Computed values

According to PET-OMat-S+D3(BJ) (machine-learned potential), neutral Bi on the Ag site in AgBiSBr2 [Cmcm, orthorhombic] (supercell size: 30 atoms, reference: pure elements) has a formation energy E_f of 1.24 eV. At the SevenNet-l3i5 (machine-learned potential) level, neutral He in an interstitial position in La14AlSn [P4/mmm, tetragonal] (supercell size: 32 atoms, reference: pure elements) shows a formation energy E_f of -0.06 eV. At the DFT-r2SCAN level, neutral Pt on the Au site (site 1 of 2) in YPtAu2 [I-4m2, tetragonal] (supercell size: 36 atoms, reference: pure elements) shows a formation energy E_f of -0.61 eV. According to SevenNet-l3i5 (machine-learned potential), the neutral S vacancy (site 6 of 6) in Mo3VS6Se2 [Cm, monoclinic] (supercell size: 24 atoms, reference: pure elements) (remark: doubtful: it includes the strain energy of another functional's geometry) has a formation energy E_f of 2.20 eV. According to PET-MAD-S 1.6 (machine-learned potential), neutral Pt on the Si site in PtSiSb [Pbca, orthorhombic] (supercell size: 24 atoms, reference: pure elements) has a formation energy E_f of 1.40 eV. At the SevenNet-l3i5 (machine-learned potential) level, a neutral Nb-on-Fe antisite in NbFeNiGa [F-43m] (32-atom cell, from the pure elements) shows a formation energy E_f of 1.87 eV. According to optB88-vdW, a neutral Si vacancy in MgRhSi2 [Cmcm] (32-atom cell, from the pure elements) (remark: doubtful: it includes the strain energy of another functional's geometry) has a formation energy E_f of 1.12 eV. At the DFT-HSE06 level, a neutral Hf-on-Rh antisite in Hf3Rh2CuGaAl2 [Cm] (27-atom cell, from the pure elements) (remark: doubtful: it includes the strain energy of another functional's geometry) shows a formation energy E_f of 4.76 eV.